Computed values

[r²SCAN] extra Y atom in amorphous SiO2 with one OH group per six Si, charge 0, mean over cells' lowest sites (remark: this method missed its lab check; the glass is a bond-switching model): NN distance around Y = 2.09 Å
[r²SCAN] hexagonal GaN [P6_3mc], Y substituting for Ga at an a-type threading edge dislocation (TED), Burgers vector 1/3⟨11-20⟩, line along [0001], glide plane (1-100), core structure: 5/7 ring, one defect per 10.4 Å of line: distance between Y and its closest neighboring atom at the core, charge 0 = 2.23 Å, Loewdin partial charge of the yttrium atom at the dislocation core, for overall defect charge 0 = 1.19 e, lowest-energy site to core center distance (q = 0) = 3.6 Å, excess Voronoi volume, in the undecorated dislocation core, of the lowest-energy site for defect charge 0 = 14.3 %